Simulation summary

Formula  Symmetry  System  Functional  Remark  Result  experiment
tetragonal InCo6Ni  #123  on the lattice of NiCo6Al  HSE06 hybrid DFT  -  total magnetic moment per atom 1.4 Bohr magnetons per atom  -
Y3Cd2Al7  R-3m  -  r2SCAN meta-GGA  -  mass per unit volume 4.684 g/cm^3; average nearest-neighbor distance 2.838 Å; length of lattice vector a 5.587 Å; unit cell dimension c 26.77 Å; avg. NN distance at the Cd site (6 neighbors) 2.825 Å  -
rhombohedral Zn6HgSe7  #160  -  HSE06 hybrid DFT  -  cell volume per atom 24 Å3/atom  -
Sr2AlNbO6  Fm-3m  +2.4% uniaxial strain along [111]  DFT (PBEsol)  -  cell volume per atom 12 Å3/atom  -
rhombohedral BiSc2S  #166  -  MACE-MPA-0 (machine-learned potential)  without LO-TO splitting  ω_max(Γ) 280 cm^-1  -
hexagonal FeHf2N  #194  -  rVV10  -  total magnetic moment per atom 0.2 Bohr magnetons per atom  -
HgI  I4/mmm  -3% biaxial strain in the (001) plane, other dimensions held  rev-vdW-DF2  -  calculated minimum vertical band gap 1.510 eV  -
cubic PtCoMnMg  #216  on the lattice of MgMnRhPt  rMS-RPBEl  -  N(E) within ~0.2 eV of EF 0.896 states/eV per atom; Fermi-surface average of vF 2.674 10⁵ m/s; spin polarisation near the Fermi level -54.01 %; maximum local spin moment 3.738 μ_B  -
C6H3Cl3  C2/c  -2.4% biaxial strain in the (001) plane  rVV10  -  cell volume per atom 14 Å3/atom  -
monoclinic strontium aluminate  -  -1.5% biaxial strain in the (010) plane  r2SCAN meta-GGA  -  photon energy at which the absorption coefficient reaches 10 μm⁻¹ 6.458 eV; reflectance at 589 nm 6.394 %; real part of the complex refractive index at 589 nm 1.677; absorption index k at 589 nm 0.000; real part of the complex refractive index at 193 nm 2.002  unstrained SrAl2O4 (P21): refractive index 1.649 (at 589 nm, least principal value)
Rb2PbCd2Se4  C2/m  -  M05  -  photon energy at which the absorption coefficient reaches 10 μm⁻¹ 3.939 eV; reflectance at 589 nm 16.98 %; real part of the complex refractive index at 589 nm 2.401; absorption index k at 589 nm 0.000; real part of the complex refractive index at 193 nm 1.938; absorption index k at 193 nm 1.827  -
IrPtAg2Al4  P4mm  +3% uniaxial strain along [100]  HSE06 hybrid DFT  -  cell volume per atom 15 Å3/atom  -